compound & symmetry & case & method & result \\
\hline
IrPd & R-3m & (10-11) surface, 4.8 Å film & PBE & specific surface energy 1.93 J/m² \\
Al2InGaTe3Se & Immm & (010) slab, 11.7 Å thick & PBEsol & average DOS within approximately ±0.2 eV of the Fermi level 0.423 states/eV per atom \\
B2 ruthenium aluminide & - & - & PBE & average DOS within approximately ±0.2 eV of the Fermi level 0.801 states/eV per atom; Fermi velocity averaged over the Fermi surface 5.530 10⁵ m/s \\
alpha-quartz germania & - & (0001) slab, 7.6 Å thick & HSE06 & electron affinity (EA) 5.12 eV \\